DFT results

- HfAuCu₄ [F4̄3m]: SG4 V/N 13 Å³/atom
- La₂YIn₃S₆ [C2/m], biaxially strained by +2.25% in the (010) plane: PET-OMat-S (machine-learned potential) strain energy per atom 6.825 meV/atom, mean in-plane stress (negative in compression) 1.670 GPa
- C₅H₆O₂ [P2₁/c], 4.5 GPa: r²SCAN+D3(BJ) (remark: without LO-TO splitting) maximum zone-center phonon frequency (no LO-TO splitting) 3265 cm-1
- PtAu3Cu2Al10 [Amm2]: EAM (force field) (remark: doubtful: it relaxed to a cell whose proportions differ from the given one's by over 8%) lowest Γ-point phonon frequency excluding acoustic modes (imaginary reported as negative) 46.85 cm-1
- BaMgO₂ [P4/mmm]: LDA enthalpy of formation -2.4 eV per atom
- LaCu5 [F-43m]: r2SCAN density ρ 8.327 g/cm³, mean NN distance 2.637 angstrom, cell parameter a 7.142 angstrom, mean first-shell distance ⟨R⟩ for the Cu site 2.711 angstrom
- C₃H₅NTe₂ [P1̄], 4 GPa: GW (G0W0 from HSE06) computed Eg 2.8 eV
- Co₆Pd₅Ni [Immm]: r2SCAN density ρ 10.18 g/cm³, mean NN distance 2.569 angstrom, cell parameter a 3.529 angstrom, b lattice parameter 7.531 angstrom, c 11.59 angstrom, average Co-site bond length (12 nearest neighbors) 2.632 angstrom
- xenon [P6₃/mmc], 2 GPa: PET-MAD-S 1.6+D3(BJ) (machine-learned potential) V/N 47 Å³/atom
- Ga₄TiO₈ [C2/m]: PET-OMat-S (machine-learned potential) V/N 12 Å³/atom
- SnGe₄C₇ [P3m1]: PBEsol enthalpy of formation 0.7 eV per atom
- Ta₂ReTe₃S₃ [Cm]: rev-vdW-DF2 V/N 23 Å³/atom